Calculated properties

transition-state theory on r2SCAN+rVV10 run on TiN (100), bare, reaction Ru(EtCp)2 → C14H17Ru* + H* (by C-H scission, on the surface's metal atoms; Ru(EtCp)2 = bis(ethylcyclopentadienyl)ruthenium) at a full inhibitor layer of ethanol (bound by EtOH → C2H5O* + ½ H2; 6.7 per nm²), 1.78 nm² cell, gas at 10 Pa (remark: not checked against measurements; assumes that the H is carried off; no saddle was found; other bonds change too; the products lie above the transition state; with estimated vibrations) finished: common logarithm of the net per-site reaction rate in s⁻¹ at 150 °C, competition from other reactions ignored = -20.4, common logarithm of the net per-site reaction rate in s⁻¹ at 250 °C, competition from other reactions ignored = -16.7, common logarithm of the net per-site reaction rate in s⁻¹ at 350 °C, competition from other reactions ignored = -14.1
transition-state theory on r2SCAN+rVV10 run on amorphous Si3N4 with 4.3 NH2 and 4.3 NH per nm², reaction Mo(CO)6 → Mo(CO)5* + CO at a full inhibitor layer of butylamine (bound by BuNH2 → C4H11N*; 1.7 per nm²), less one molecule per cell,, 1.16 nm² cell, gas at 10 Pa (remark: not checked against measurements; its edge-sharing tetrahedra may be unusually reactive; one patch of a glass that a learned potential made; the slab has a lower form; with estimated vibrations) finished: common logarithm of the net per-site reaction rate in s⁻¹ at 150 °C, competition from other reactions ignored = -7.7, common logarithm of the net per-site reaction rate in s⁻¹ at 250 °C, competition from other reactions ignored = -6.3, common logarithm of the net per-site reaction rate in s⁻¹ at 350 °C, competition from other reactions ignored = -5.3
transition-state theory on r2SCAN+rVV10 run on clean Ru(0001), reaction CoCp(CO)2 → C7H4CoO2* + H* (by C-H scission; CoCp(CO)2 = dicarbonyl(cyclopentadienyl)cobalt) at a full inhibitor layer of acetylacetone (enol) (bound by Hacac → C5H7O2* + ½ H2; 2.5 per nm²), 1.57 nm² cell, gas at 10 Pa (remark: not checked against measurements; assumes that the H is carried off; the inhibitors move aside, over an unknown barrier; with estimated vibrations) finished: common logarithm of the net per-site reaction rate in s⁻¹ at 150 °C, competition from other reactions ignored = -3.1, common logarithm of the net per-site reaction rate in s⁻¹ at 250 °C, competition from other reactions ignored = -2.8, common logarithm of the net per-site reaction rate in s⁻¹ at 350 °C, competition from other reactions ignored = -2.6
transition-state theory on HSE06-D3(BJ)//r2SCAN+rVV10 run on amorphous SiO2 with 4.1×10¹⁴ OH/cm², reaction BuSH → SBu* + H* (by S-H scission, opening one of the surface's Si-O bonds; BuSH = butanethiol), 1.45 nm² cell, gas at 10 Pa (remark: r2SCAN+rVV10 missed its lab check on sticking probabilities; a lower path may exist; one patch of a glass that a learned potential made; the product can fall back, so it assumes a further step that takes 1 s; the slab has a lower form; with estimated vibrations) finished: common logarithm of the net per-site reaction rate in s⁻¹ at 150 °C, competition from other reactions ignored = -10.8, common logarithm of the net per-site reaction rate in s⁻¹ at 250 °C, competition from other reactions ignored = -11.5, common logarithm of the net per-site reaction rate in s⁻¹ at 350 °C, competition from other reactions ignored = -12.0, common logarithm of the net per-site reaction rate in s⁻¹ at 450 °C, competition from other reactions ignored = -12.3
transition-state theory on rev-vdW-DF2//r2SCAN+rVV10 run on bare W(110), reaction SiH(NMe2)3 → Si(NMe2)3* + H* (SiH(NMe2)3 = tris(dimethylamino)silane) at a full inhibitor layer of aniline (bound by aniline → C6H6N* + ½ H2; 2.0 per nm²), 1.48 nm² cell, gas at 10 Pa (remark: not checked against measurements; assumes that the H is carried off; its electronic state is in doubt; with estimated vibrations) finished: common logarithm of the net per-site reaction rate in s⁻¹ at 150 °C, competition from other reactions ignored = -2.1, common logarithm of the net per-site reaction rate in s⁻¹ at 250 °C, competition from other reactions ignored = -2.5, common logarithm of the net per-site reaction rate in s⁻¹ at 350 °C, competition from other reactions ignored = -2.7
transition-state theory on r2SCAN+rVV10 run on amorphous Al2O3 with 7.2×10¹⁴ OH/cm², reaction O-H* + AlMe2(OiPr) → O-AlMe(OiPr)* + CH4 (AlMe2(OiPr) = isopropoxodimethylaluminium) at a full inhibitor layer of (dimethylamino)trimethylsilane (bound by SiMe3(NMe2) + H* → SiC3H9* + C2H7N; 2.7 per nm²), 1.11 nm² cell, gas at 10 Pa (remark: not checked against measurements; one patch of a glass that a learned potential made; the slab has a lower form; with estimated vibrations) finished: common logarithm of the net per-site reaction rate in s⁻¹ at 150 °C, competition from other reactions ignored = -5.1, common logarithm of the net per-site reaction rate in s⁻¹ at 250 °C, competition from other reactions ignored = -5.2, common logarithm of the net per-site reaction rate in s⁻¹ at 350 °C, competition from other reactions ignored = -5.3
transition-state theory on rev-vdW-DF2//r2SCAN+rVV10 run on bare Mo(110), reaction Hf(NMe2)4 → Hf(NMe2)3* + NMe2* (Hf(NMe2)4 = tetrakis(dimethylamido)hafnium) at a full inhibitor layer of pyridine (bound by pyridine → C5H4N* + ½ H2; 4.6 per nm²), less one molecule per cell,, 1.54 nm² cell, gas at 10 Pa (remark: not checked against measurements; with estimated vibrations) finished: common logarithm of the net per-site reaction rate in s⁻¹ at 150 °C, competition from other reactions ignored = -24.1, common logarithm of the net per-site reaction rate in s⁻¹ at 250 °C, competition from other reactions ignored = -20.7, common logarithm of the net per-site reaction rate in s⁻¹ at 350 °C, competition from other reactions ignored = -18.5
transition-state theory on optB88-vdW//r2SCAN+rVV10 run on amorphous HfO2 with 6.7×10¹⁴ OH/cm², reaction Ru(C6H6)(chd) → Ru(C6H6)* + chd (Ru(C6H6)(chd) = (benzene)(1,3-cyclohexadiene)ruthenium), 1.19 nm² cell, gas at 10 Pa (remark: r2SCAN+rVV10 missed its lab check on sticking probabilities; a higher saddle may lie on the way; a lower path may exist; a structure isn't fully relaxed; crowded by its periodic images; one patch of a glass that a learned potential made; the saddle covers only part of the step; the saddle may be that of another motion; with estimated vibrations) finished: common logarithm of the net per-site reaction rate in s⁻¹ at 150 °C, competition from other reactions ignored = -20.5, common logarithm of the net per-site reaction rate in s⁻¹ at 250 °C, competition from other reactions ignored = -16.1, common logarithm of the net per-site reaction rate in s⁻¹ at 350 °C, competition from other reactions ignored = -13.8, common logarithm of the net per-site reaction rate in s⁻¹ at 450 °C, competition from other reactions ignored = -12.2
transition-state theory on optB88-vdW//r2SCAN+rVV10 run on clean Cu(111), reaction Ru(EtCp)2 → Ru(EtCp)* + EtCp* (Ru(EtCp)2 = bis(ethylcyclopentadienyl)ruthenium) at a full inhibitor layer of trichloro(propyl)silane (bound by Si(nPr)Cl3 → SiC3H7Cl2* + Cl*; 2.0 per nm²), less one molecule per cell,, 1.48 nm² cell, gas at 10 Pa (remark: not checked against measurements; an unconfirmed saddle; the inhibitors move aside, over an unknown barrier; the product can fall back, so it assumes a further step that takes 1 s; with estimated vibrations) finished: common logarithm of the net per-site reaction rate in s⁻¹ at 150 °C, competition from other reactions ignored = -7.8, common logarithm of the net per-site reaction rate in s⁻¹ at 250 °C, competition from other reactions ignored = -7.8, common logarithm of the net per-site reaction rate in s⁻¹ at 350 °C, competition from other reactions ignored = -8.6